* Y$_{2}$AgZn$_{4}$Al$_{3}$ (space group P$\bar{4}$m2, no. 115), neutral vacancy on the zinc sublattice (site 3 of 3), 30-site supercell: DFT-HSE06 density of states within about 0.4 eV of the Fermi energy 0.375 states/eV per atom
* RhPt$_{4}$ (space group R$\bar{3}$m, no. 166), substitutional iridium on the platinum site (next to 12 Pt), substituted fraction x = 1/28: SCAN+rVV10 density of states within about 0.4 eV of the Fermi energy 1.454 states/eV per atom
* Hf$_{3}$CuC (110) surface (space group Cmcm, no. 63), 6.3 Å thick film: PET-OMAD-S (machine-learned potential) E$_{surf}$ 2.23 J m-2
* Ga$_{4}$Al$_{2}$N$_{3}$P$_{3}$ (space group R3, no. 146), neutral vacancy on the gallium sublattice (next to 3 N and 1 P), 24-site supercell: WC net μ$_{spin}$ per cell 0.996 μ_B, largest atomic spin magnetic moment 0.098 μ_B